Calculated properties

| crystal | space group | case | functional | remark | result |
|---|---|---|---|---|---|
| AgAlS₂ (silver aluminium sulfide) | No. 115 | pressurized to 1 GPa | r2SCAN | - | low-frequency dielectric constant 7.5 |
| ZrSn2S3Se3 | P3m1 | - | PET-MAD-S 1.6+D3(BJ) (machine-learned potential) | without LO-TO splitting | highest-frequency Γ mode without LO–TO splitting 336 cm⁻¹ |
| CuAlSeTe | No. 24 | - | vdW-DF2 | - | ΔE_f -0.58 eV per atom |
| AlSiO₃ | No. 162 | - | PBEsol | - | hole effective mass (harmonic mean over directions) 0.823 m₀; VRH shear modulus G 74.63 GPa; polycrystalline Young's modulus (Hill) 191.5 GPa; elastic constant C11 357.2 GPa; elastic constant C12 103.7 GPa; elastic constant C13 65.58 GPa |
| AgIO₃ (silver iodate) | No. 160 | - | G0W0+BSE | - | lowest direct exciton binding energy 1.027 eV |
| ZrVO₄ | No. 7 | - | HISS | - | maximum local spin moment 0.834 μ_B |
| STe₂ | No. 69 | - | r2SCAN+D3(BJ) | doubtful | N(E) within ~0.4 eV of E_F 0.447 states/eV per atom |
| wolframite-type indium vanadate | - | - | evGW0@r2SCAN | - | theoretical E_g 3.43 eV |
| CdEr₃N | No. 221 | - | PBEsol | - | ρ 9.638 g/cm3; average nearest-neighbor distance ⟨d_NN⟩ 2.580 Å; lattice constant a 4.766 Å; average distance from the Er site to its 2 nearest neighbors 2.383 Å |
| Ga₃Al₃As₂Sb₄ | No. 156 | - | PET-MAD-S 1.6 (machine-learned potential) | without LO-TO splitting | highest-frequency Γ mode without LO–TO splitting 356 cm⁻¹ |
| ordered Ba₀.₅Sr₀.₅PtGe₃ | No. 38 | - | HSE06 | - | lowest optical-branch frequency at the BZ center (negative for an imaginary mode) 83.34 cm⁻¹ |
| Na₂LiSb | No. 216 | - | HSE06 | - | lowest optical-branch frequency at the BZ center (negative for an imaginary mode) 107.5 cm⁻¹ |
| Al5NP3As | Imm2 | - | PET-OMAD-S (machine-learned potential) | - | bulk elastic modulus 92 GPa |
| Na₄AuI₂Cl | No. 10 | - | MACE-MPA-0+D3(BJ) (machine-learned potential) | - | VRH shear modulus G 10.25 GPa; polycrystalline Young's modulus (Hill) 26.26 GPa; Hill-averaged Poisson ratio 0.281; speed of sound (longitudinal, polycrystalline) 2.807 km s⁻¹; shear sound speed (polycrystalline) 1.550 km s⁻¹; θ_D^el 169.1 K |
| Ba₂Zn₂BiSbF₂ | No. 99 | - | MS0 | - | volume per atom 24.6 A^3/atom |
| KAlC2O6 | R-3 | - | PBEsol | - | theoretical E_g 4.64 eV |